Computed values

formula, space group, functional, excess of the smallest direct bandgap over the fundamental bandgap at the DD-r2SCANH level [eV]
Cs2Ta3I6Cl3, R-3, DD-r2SCANH with spin-orbit coupling, 0.00
Ca4BiBr5, C2/m, DD-r2SCANH with spin-orbit coupling, 0.05
Ba3Cu2S2F4, Fmmm, DD-r2SCANH with spin-orbit coupling, 0.00
YHS, "P6_3/mmc, hexagonal", DD-r2SCANH with spin-orbit coupling, 0.00
NaCaSiO3(OH), "P2_1, monoclinic", DD-r2SCANH, 0.00
NaLiBeF4, P63, DD-r2SCANH, 0.13
Ba3In2O5Cl2, I4/mmm, DD-r2SCANH with spin-orbit coupling, 0.93
GeS2, P42/nmc, DD-r2SCANH with spin-orbit coupling, 0.16
Cs2LiVO4, "Cmc2_1, orthorhombic", DD-r2SCANH with spin-orbit coupling, 0.08
MgH5S3O11F3, "P1, triclinic", DD-r2SCANH, 0.05
Rb3TaS4, "I-43m, cubic", DD-r2SCANH with spin-orbit coupling, 0.00
CsLuMo2O8, "P-3m1, trigonal", DD-r2SCANH with spin-orbit coupling, 0.00
B4P2O11, "C2, monoclinic", DD-r2SCANH, 0.03
Be2(SO4)F2, "I-42m, tetragonal", DD-r2SCANH, 0.09
K3B6O10Cl, "R3m, rhombohedral", DD-r2SCANH, 0.00
Na2C2, "Pa-3, cubic", DD-r2SCANH, 0.14
Mg2ZnN2, "C2/c, monoclinic", DD-r2SCANH with spin-orbit coupling, 0.02
Cs4MoO4(O2), "C2, monoclinic", DD-r2SCANH with spin-orbit coupling, 0.00
ZrCuSiAs-type LaZnAsO, P4/nmm, DD-r2SCANH with spin-orbit coupling, 0.00
Au2ICl, I41md, DD-r2SCANH with spin-orbit coupling, 0.00
Cu3ScSe3, R-3, DD-r2SCANH with spin-orbit coupling, 0.11
Pb2AlTaO6, "Fm-3m, cubic", DD-r2SCANH with spin-orbit coupling, 0.00
sinoite (Si2ON2), -, DD-r2SCANH, 0.00
Ga2(BO3)F3, "R32, rhombohedral", DD-r2SCANH with spin-orbit coupling, 0.17